Simulation summary

Formula; Symmetry; Theory; Result
Mn3Rh4Cu; Pmmm, no. 47; r2SCAN meta-GGA; "electric field gradient Vzz at Cu -0.65 ×10²¹ V/m²; quadrupole asymmetry parameter for copper 0.66; modulus of the copper nuclear quadrupole coupling e²Qq/h 3.43 MHz; highest zero-field quadrupole resonance frequency of the Cu nuclei 1.83 MHz"
TaVO4; P21/c; HSE06 hybrid DFT; "calculated minimum direct band gap 2.69 eV; calculated band-gap energy (incl. SOC) 2.55 eV"